Q: What does DD-RSH-CAM give for a neutral Vac_Cl center in Cl2 La2 Pb1 (P-3m1, trigonal) (supercell of 30 atoms)?
A: The calculated maximum gap around the Fermi energy is 0.275 eV and the calculated highest occupied to lowest unoccupied eigenvalue gap is 0.000 eV.

Q: What does r²SCAN-L give for a neutral N interstitial in SrLaRh2N2 (P-4m2) (24-atom cell, from the pure elements) (remark: doubtful: it includes the strain energy of another functional's geometry)?
A: The energy of formation is 1.02 eV.

Q: What does rMGGAC give for a nanosheet of h-BN (layer number N = 1)?
A: The calculated energy band gap is 5.49 eV.
Experimentally, BN (hexagonal, P63/mmc) has a band gap of 5.9 eV (monolayer, 298 K, approximate value).

Q: What does HSE06 give for the Fe2 Ge1 O5 (001) surface (Cmcm, orthorhombic) (film thickness 14.2 Å)?
A: The calculated energy band gap is 1.89 eV.

Q: What does PBEsol give for a neutral Ar_i center in Mn1 S2 Zr6 (P31m, trigonal) (supercell of 27 atoms)?
A: The maximum displacement of a host atom from its unrelaxed position is 0.572 Å.

Q: What does PBEsol+DMFT give for a Si_Ni center in beta-NiMn (site fraction 1/16)?
A: The maximum PM-phase persistent d-shell moment is 3.518 μB and the largest instantaneous d-electron local moment is 3.673 μB.

Task: estimate the r²SCAN+SOC result for the Al1 Ga1 Pt2 Sr1 (100) surface (I-4m2, tetragonal) (film thickness 6.3 Å).
Answer: electronic density of states near the Fermi level (within about 0.2 eV) 0.411 states/eV per atom

Task: estimate the GAM result for a neutral Vac_S center (site 4 of 5) in Pt4 S10 Ti1 (P-3m1, trigonal) (supercell of 45 atoms).
Answer: calculated highest occupied to lowest unoccupied eigenvalue gap 0.000 eV

Q: What does HSE06 give for the Sc1 Te3 Y1 (010) surface (P21/m, monoclinic) (film thickness 8.4 Å)?
A: The calculated minimum direct energy gap is 1.722 eV.

Q: What does r2SCAN give for a (001) thin film of Ir2 Mo1 (film thickness ca. 11 Å, {0001} surface in the underlying hexagonal setting, Ni substitution at the outermost Ir positions)?
A: The electronic density of states near the Fermi level (within about 0.2 eV) is 0.909 states/eV per atom.

Task: estimate the MS-B86bl result for B1 Ca1 Cu1 Ni3 (P6/mmm, hexagonal).
Answer: electronic density of states near the Fermi level (within about 0.4 eV) 0.376 states/eV per atom

Task: estimate the r2SCAN result for the B2 Hf2 In1 (110) surface (Cmmm, orthorhombic) (film thickness 12.1 Å).
Answer: surface energy σ 2.24 J/m2

Task: estimate the r2SCAN result for Co2 Ni3 Pt2 (R-3m, rhombohedral).
Answer: electronic density of states near the Fermi level (within about 0.4 eV) 1.035 states/eV per atom, degree of spin polarisation around EF -71.04 % and highest spin magnetic moment among all atomic sites 2.067 μB

Task: estimate the PET-OMat-S (machine-learned potential) result for a Pt_Ge center in β-MoGe2 (site fraction 1/18).
Answer: ΔE_sub 0.92 eV

Task: estimate the PET-MAD-S 1.6 (machine-learned potential) result for a neutral Sc_Ba center in Ba1 Pt2 Sc2 (I4/mmm, tetragonal) (25-atom supercell, elemental reference states).
Answer: energy of formation 0.91 eV

Task: estimate the r²SCAN+SOC result for the Cu1 Ga1 Pt2 Sr1 (100) surface (I-4m2, tetragonal) (film thickness 8.3 Å).
Answer: electronic density of states near the Fermi level (within about 0.2 eV) 0.460 states/eV per atom

Q: What does PET-MAD-S 1.6 (machine-learned potential) give for a neutral Sb_i center in CuPt-ordered InGaSb2 (28-atom supercell, elemental reference states)?
A: The energy of formation is 2.43 eV.

Q: What does PBEsol give for Ge4 Ni1 Pd2 (R-3m, rhombohedral)?
A: The formation energy from the elements is -0.29 eV atom⁻¹.

Task: estimate the r2SCAN result for a Br_I center in Cl1 I2 Li3 (Imm2, orthorhombic) (site fraction 1/10).
Answer: ΔE_sub -0.64 eV

Q: What does PET-OMat-S (machine-learned potential) give for Ca2 I1 N2 (C2/c, monoclinic)?
A: The formation energy from the elements is -1.01 eV atom⁻¹.

Q: What does PBEsol give for the Ge2 Ir2 La1 Mg1 (10-10) surface (P-3m1, trigonal) (film thickness 7.5 Å)?
A: The surface energy σ is 1.70 J/m2.

Q: What does r2SCAN give for Fe1 Ni8 Pt2 (C2/m, monoclinic)?
A: The V/N is 11.6 Å^3/atom.

Q: What does LDA give for Ag6 Au3 Ni1 Rh2 (Cmmm, orthorhombic) (remark: doubtful: it includes the strain energy of another functional's geometry)?
A: The mixing energy relative to Ag2NiAu and Ag2RhAu in the P4/mmm structure is 11.60 meV atom⁻¹.

Task: estimate the PBEsol result for a neutral Vac_Cu center in Cu1 Ir2 La2 (C2/m, monoclinic) (30-atom supercell, elemental reference states) (remark: doubtful: it relaxed to a cell whose proportions differ from the given one's by over 8%).
Answer: energy of formation 1.14 eV